Within DFT (LDA), Sn-substituted perovskite SrTiO3 (6 Sn on Ti sites per 8 formula units) (single stress-free SQS cell, P21, axes apc ≤ bpc ≤ cpc) (remark: the same calculation in r2SCAN+rVV10 missed its lab check; omits the quantum motion that keeps real SrTiO3 non-polar) is found to have a soft-mode share of the ionic permittivity along c of 0.20.